Within scalar-relativistic r2SCAN, an isolated system of one neutral neon atom and one neutral arsenic atom (lowest-energy electronic state found) is found to have an energy of the highest occupied orbital at an internuclear distance of 0.45 Å of -5.20 eV, an energy of the highest occupied orbital at an internuclear distance of 0.5 Å of -5.23 eV, an energy of the highest occupied orbital at an internuclear distance of 0.6 Å of -4.43 eV, an energy of the highest occupied orbital at an internuclear distance of 0.7 Å of -4.57 eV, an energy of the highest occupied orbital at an internuclear distance of 0.8 Å of -3.98 eV and an energy of the highest occupied orbital at an internuclear distance of 0.9 Å of -3.77 eV.

Within scalar-relativistic r2SCAN, an isolated system of one neutral ruthenium atom and one neutral platinum atom (lowest-energy electronic state found) is found to have an energy of the highest occupied orbital at an internuclear distance of 1.5 Å of -3.80 eV, an energy of the highest occupied orbital at an internuclear distance of 1.6 Å of -4.13 eV, an energy of the highest occupied orbital at an internuclear distance of 1.8 Å of -4.57 eV, an energy of the highest occupied orbital at an internuclear distance of 2 Å of -4.51 eV and an energy of the highest occupied orbital at an internuclear distance of 2.2 Å of -4.55 eV.

Within scalar-relativistic r2SCAN, an isolated pair of neutral O and La atoms (lowest electronic state found) is found to have an energy of the highest occupied orbital at an internuclear distance of 0.6 Å of -3.49 eV, an energy of the highest occupied orbital at an internuclear distance of 0.7 Å of -3.29 eV, an energy of the highest occupied orbital at an internuclear distance of 0.8 Å of -2.87 eV, an energy of the highest occupied orbital at an internuclear distance of 0.9 Å of -2.45 eV, an energy of the highest occupied orbital at an internuclear distance of 1 Å of -2.40 eV and an energy of the highest occupied orbital at an internuclear distance of 1.1 Å of -2.41 eV.

Within scalar-relativistic r2SCAN, an isolated system of one neutral carbon atom and one neutral lead atom (lowest-energy electronic state found) is found to have an energy of the highest occupied orbital at an internuclear distance of 0.5 Å of -7.04 eV, an energy of the highest occupied orbital at an internuclear distance of 0.6 Å of -6.60 eV, an energy of the highest occupied orbital at an internuclear distance of 0.7 Å of -6.54 eV, an energy of the highest occupied orbital at an internuclear distance of 0.8 Å of -6.58 eV, an energy of the highest occupied orbital at an internuclear distance of 0.9 Å of -6.67 eV and an energy of the highest occupied orbital at an internuclear distance of 1 Å of -6.75 eV.

Within scalar-relativistic r2SCAN, an isolated system of one neutral phosphorus atom and one neutral indium atom (lowest-energy electronic state found) is found to have an energy of the highest occupied orbital at an internuclear distance of 2 Å of -5.48 eV and an energy of the highest occupied orbital at an internuclear distance of 2.2 Å of -5.13 eV.

Within scalar-relativistic r2SCAN, an isolated system of one neutral fluorine atom and one neutral cadmium atom (lowest-energy electronic state found) is found to have an energy of the highest occupied orbital at an internuclear distance of 0.5 Å of -3.64 eV, an energy of the highest occupied orbital at an internuclear distance of 0.6 Å of -3.27 eV, an energy of the highest occupied orbital at an internuclear distance of 0.7 Å of -2.59 eV, an energy of the highest occupied orbital at an internuclear distance of 0.8 Å of -2.44 eV, an energy of the highest occupied orbital at an internuclear distance of 0.9 Å of -2.34 eV and an energy of the highest occupied orbital at an internuclear distance of 1 Å of -2.24 eV.

an isolated pair of neutral N and Ne atoms (lowest electronic state found) was studied in scalar-relativistic r2SCAN, where its energy of the highest occupied orbital at an internuclear distance of 0.7 Å equals -1.66 eV, its energy of the highest occupied orbital at an internuclear distance of 0.8 Å equals -2.08 eV, its energy of the highest occupied orbital at an internuclear distance of 0.9 Å equals -2.77 eV, its energy of the highest occupied orbital at an internuclear distance of 1 Å equals -3.41 eV, its energy of the highest occupied orbital at an internuclear distance of 1.1 Å equals -3.92 eV and its energy of the highest occupied orbital at an internuclear distance of 1.2 Å equals -4.33 eV.

an isolated system of one neutral sodium atom and one neutral chlorine atom (lowest-energy electronic state found) was studied in scalar-relativistic r2SCAN, where its energy of the highest occupied orbital at an internuclear distance of 1.5 Å equals -4.94 eV, its energy of the highest occupied orbital at an internuclear distance of 1.6 Å equals -5.34 eV, its energy of the highest occupied orbital at an internuclear distance of 1.8 Å equals -5.87 eV and its energy of the highest occupied orbital at an internuclear distance of 2 Å equals -5.94 eV.

Within scalar-relativistic r2SCAN, an isolated system of one neutral vanadium atom and one neutral strontium atom (lowest-energy electronic state found) is found to have an energy of the highest occupied orbital at an internuclear distance of 0.6 Å of -4.80 eV, an energy of the highest occupied orbital at an internuclear distance of 0.7 Å of -4.39 eV, an energy of the highest occupied orbital at an internuclear distance of 0.8 Å of -5.18 eV, an energy of the highest occupied orbital at an internuclear distance of 0.9 Å of -4.66 eV, an energy of the highest occupied orbital at an internuclear distance of 1 Å of -3.90 eV and an energy of the highest occupied orbital at an internuclear distance of 1.1 Å of -3.52 eV.

an isolated system of one neutral niobium atom and one neutral barium atom (lowest-energy electronic state found) was studied in scalar-relativistic r2SCAN, where its energy of the highest occupied orbital at an internuclear distance of 0.8 Å equals -3.48 eV, its energy of the highest occupied orbital at an internuclear distance of 0.9 Å equals -3.86 eV, its energy of the highest occupied orbital at an internuclear distance of 1 Å equals -3.93 eV, its energy of the highest occupied orbital at an internuclear distance of 1.1 Å equals -4.23 eV, its energy of the highest occupied orbital at an internuclear distance of 1.2 Å equals -4.17 eV and its energy of the highest occupied orbital at an internuclear distance of 1.3 Å equals -4.18 eV.

Within scalar-relativistic r2SCAN, an isolated system of one neutral potassium atom and one neutral bromine atom (lowest-energy electronic state found) is found to have an energy of the highest occupied orbital at an internuclear distance of 0.2 Å of -5.44 eV, an energy of the highest occupied orbital at an internuclear distance of 0.25 Å of -6.02 eV, an energy of the highest occupied orbital at an internuclear distance of 0.3 Å of -5.54 eV, an energy of the highest occupied orbital at an internuclear distance of 0.35 Å of -5.57 eV, an energy of the highest occupied orbital at an internuclear distance of 0.4 Å of -5.23 eV and an energy of the highest occupied orbital at an internuclear distance of 0.45 Å of -4.62 eV.

an isolated system of one neutral phosphorus atom and one neutral technetium atom (lowest-energy electronic state found) was studied in scalar-relativistic r2SCAN, where its energy of the highest occupied orbital at an internuclear distance of 0.2 Å equals -5.43 eV, its energy of the highest occupied orbital at an internuclear distance of 0.25 Å equals -5.24 eV, its energy of the highest occupied orbital at an internuclear distance of 0.3 Å equals -5.06 eV, its energy of the highest occupied orbital at an internuclear distance of 0.35 Å equals -4.10 eV, its energy of the highest occupied orbital at an internuclear distance of 0.4 Å equals -4.03 eV and its energy of the highest occupied orbital at an internuclear distance of 0.45 Å equals -4.04 eV.

an isolated pair of neutral Li and Pd atoms (lowest electronic state found) was studied in scalar-relativistic r2SCAN, where its energy of the highest occupied orbital at an internuclear distance of 0.8 Å equals -3.67 eV, its energy of the highest occupied orbital at an internuclear distance of 0.9 Å equals -3.65 eV, its energy of the highest occupied orbital at an internuclear distance of 1 Å equals -3.71 eV, its energy of the highest occupied orbital at an internuclear distance of 1.1 Å equals -3.82 eV, its energy of the highest occupied orbital at an internuclear distance of 1.2 Å equals -3.93 eV and its energy of the highest occupied orbital at an internuclear distance of 1.3 Å equals -4.02 eV.

an isolated system of one neutral nitrogen atom and one neutral tantalum atom (lowest-energy electronic state found) was studied in scalar-relativistic r2SCAN, where its energy of the highest occupied orbital at an internuclear distance of 0.5 Å equals -3.81 eV, its energy of the highest occupied orbital at an internuclear distance of 0.6 Å equals -3.27 eV, its energy of the highest occupied orbital at an internuclear distance of 0.7 Å equals -3.46 eV, its energy of the highest occupied orbital at an internuclear distance of 0.8 Å equals -3.11 eV, its energy of the highest occupied orbital at an internuclear distance of 0.9 Å equals -2.87 eV and its energy of the highest occupied orbital at an internuclear distance of 1 Å equals -3.70 eV.

Within scalar-relativistic r2SCAN, an isolated system of one neutral calcium atom and one neutral titanium atom (lowest-energy electronic state found) is found to have an energy of the highest occupied orbital at an internuclear distance of 0.2 Å of -7.96 eV, an energy of the highest occupied orbital at an internuclear distance of 0.25 Å of -5.30 eV, an energy of the highest occupied orbital at an internuclear distance of 0.3 Å of -5.04 eV, an energy of the highest occupied orbital at an internuclear distance of 0.35 Å of -4.23 eV, an energy of the highest occupied orbital at an internuclear distance of 0.4 Å of -4.69 eV and an energy of the highest occupied orbital at an internuclear distance of 0.45 Å of -5.90 eV.

Within scalar-relativistic r2SCAN, an isolated system of one neutral nitrogen atom and one neutral chromium atom (lowest-energy electronic state found) is found to have an energy of the highest occupied orbital at an internuclear distance of 0.8 Å of -3.12 eV, an energy of the highest occupied orbital at an internuclear distance of 0.9 Å of -3.35 eV, an energy of the highest occupied orbital at an internuclear distance of 1 Å of -3.65 eV, an energy of the highest occupied orbital at an internuclear distance of 1.1 Å of -4.00 eV, an energy of the highest occupied orbital at an internuclear distance of 1.2 Å of -4.33 eV and an energy of the highest occupied orbital at an internuclear distance of 1.3 Å of -4.63 eV.